Calculated properties

LDA gives Ti$_{2}$GaC MAX phase (biaxial ε$_{∥}$ = +3%, (11$\bar{2}$0) plane) a calculated bandgap of 0.00 eV.
HSE06+D3(BJ) predicts that ordered HfPtS$_{1.5}$Se$_{2.5}$ (No. 156) (at 8 GPa) has a calculated bandgap of 0.00 eV.
LDA predicts that SiO2 (Ama2) has a calculated bandgap of 5.55 eV. When SiO2 (amorphous, fused silica) is measured, the band gap is 9.0 eV (298 K).
PBEsol gives Pt$_{3}$Hg$_{5}$ (No. 65) a calculated bandgap of 0.00 eV.
evGW0@r2SCAN predicts that C7H3ClN2O2 (P-1) (at 3 GPa) has a calculated bandgap of 5.56 eV.
GW (G0W0@PBEsol) predicts that RuIr$_{2}$Ge (No. 225) has a calculated bandgap of 0.00 eV.
N12-SX predicts that Na$_{2}$YScTe$_{4}$ (No. 10) has a calculated bandgap of 1.48 eV.
r2SCAN+D3(BJ) predicts that CH4 (I-43m) has a calculated bandgap of 8.56 eV.
HSE06 predicts that KNaZn3O4 (Cm) (+2.25% biaxial strain in the (001) plane, other dimensions held) has a calculated bandgap of 2.74 eV.
TASK gives Ca$_{3}$YNP$_{2}$ (No. 71) (+1.5% [001] uniaxial strain) a calculated bandgap of 1.56 eV.
vdW-DF-cx gives LaFCl$_{2}$ (No. 160) a calculated bandgap of 3.97 eV.
HISS predicts that Ca$_{3}$ZnO (No. 221) (biaxial ε$_{∥}$ = -1%, (110) plane) has a calculated bandgap of 0.00 eV.
mBEEF predicts that CsRbAg6Te4 (C2/m) (+1.6% uniaxial strain along [001], other dimensions held) has a calculated bandgap of 2.43 eV.
HSE12 gives FeCo$_{4}$Ni$_{8}$ (No. 12) a calculated bandgap of 0.00 eV.
PBEsol gives MnFe$_{5}$Ga$_{4}$ (No. 123) (sheared by +1.12% between the [100] and [001] axes) a calculated bandgap of 0.00 eV.
HSE06 gives Y$_{3}$Ir$_{3}$Sn (No. 63) a calculated bandgap of 0.00 eV.
PBEsol predicts that wollastonite-type CaGeO$_{3}$ (biaxially strained by +2.4% in the (001) plane, cell otherwise fixed) has a calculated bandgap of 3.36 eV.
HSE06+D3 predicts that TePCl (No. 156) has a calculated bandgap of 1.66 eV.
HSE06 gives ordered Cs$_{2.5}$K$_{0.5}$Bi (No. 187) a calculated bandgap of 0.24 eV.
PBEsol+DMFT predicts that Sc$_{3}$NiGa$_{3}$Ge$_{2}$ (No. 189) has a calculated bandgap of 0.00 eV.
HSE06 gives ordered Mg$_{0.5}$Cd$_{0.25}$Zn$_{0.25}$O (No. 65) a calculated bandgap of 2.57 eV.
HSE12s predicts that YCu2Sn2 (P4/nmm) (-2% biaxial strain in the (001) plane) has a calculated bandgap of 0.00 eV.
PBEsol predicts that Fe5Pb (P4/mmm) has a calculated bandgap of 0.00 eV.
PBEsol+SOC gives TaPdNi2 (P4/mmm) a calculated bandgap of 0.00 eV.